MgLu3O (Pm-3m), (111)-plane biaxial strain: +3%
functional: r2SCAN meta-GGA
lattice constant a: 4.762 Å
density: 8.704 g/cm³
mean distance to the nearest neighbour: 2.569 Å
shortest distance from Lu to its first shell of neighbours: 2.381 Å
longest distance from Lu to its first shell of neighbours: 2.381 Å
strain normal to the (111) plane: -1.282 %

YSc3Al2N6 (P2/m)
functional: r²SCAN+SOC
energy of formation: -1.69 eV/atom

AgMn2InTe4 (I-42m)
functional: r2SCAN meta-GGA
remark: without LO-TO splitting
top optical phonon: 188 cm-1

La2Cu3Si (Pmm2)
functional: r2SCAN meta-GGA
lowest optical phonon at the zone centre (negative if imaginary): 70.29 cm⁻¹

AuSb (I4/mmm)
functional: GGA-PBEsol
resistivity from phonons at 300 K (in the basal plane): 11.48 μΩ cm
resistivity from phonons at 300 K (along c): 10.71 μΩ cm
electron-phonon coupling constant λ: 0.829
electrons' mean free path at 300 K: 6.879 nm

MgSc3Ru2 (P4/mmm)
functional: AM05
energy of formation: -0.41 eV/atom

AgCu2AsO4 (I-42m)
functional: PBEsol+U
density of states within about 0.2 eV of the Fermi level: 0.334 states/eV per atom

BaSr2In4O9 (R32)
functional: SevenNet-l3i5 (machine-learned potential)
volume: 15.5 Å³/atom